Calculated properties

Calculations on LaZrNbO₆ in P312 with r2SCAN yield a formation energy of -3.46 eV/atom.
Calculations on Ba₄SiP in P4/mmm with HSE06 yield a formation energy of -0.65 eV/atom.
With vdW-DF3-opt1, we obtain for La₆Cu₂SiGeSe₁₄ in P3 a formation energy of -1.46 eV/atom.
With r2SCAN, we obtain for Pb5ZnS3Se3 in R3 a formation energy of -0.53 eV/atom.
Calculations on Ti₂GeC in R3m with LDA yield a formation energy of -0.88 eV/atom.
With vdW-DF, we obtain for KAlSi in P63/mmc a formation energy of -0.21 eV/atom.
With optPBE-vdW, we obtain for Ga₆NP₂As₃ in P3m1 a formation energy of -0.25 eV/atom.
With PBEsol, we obtain for CsMg₄SbBi₂ in P4/mmm a formation energy of -0.43 eV/atom.
Calculations on CaIn₂GaAl in I4̄m2 with HSE06 yield a formation energy of -0.20 eV/atom.
With HSE06, we obtain for AgSeO₃ in P2₁/m (remark: doubtful: it includes the strain energy of another functional's geometry) a formation energy of -0.32 eV/atom.
Calculations on NaBa₂AgBr₆ in R3 with MACE-MPA-0 (machine-learned potential) yield a formation energy of -1.83 eV/atom.
Calculations on ScHAt₂ in P6₃/mmc with r²SCAN+D3(BJ) yield a formation energy of -1.13 eV/atom.